HSE12 gives hexagonal close-packed nickel (shear strain of +3% between the [1-100] and [11-20] directions) a net moment of 1.0 μB per atom. In the lab, unstrained Ni (Fm-3m) shows a saturation moment per atom of 0.6 μB (bulk).
mTASK predicts that HfMn2O6 [P-31m, #162] (remark: not the ground state) has a net moment of 0.7 μB per atom.
DFT-HSE06 predicts that LaMn2AlGaC [P4mm, #99] has a net moment of 1.0 μB per atom.
DFT-PBEsol predicts that Zr3CoNi2Zn3 [P-62m, #189] has a net moment of 0.0 μB per atom.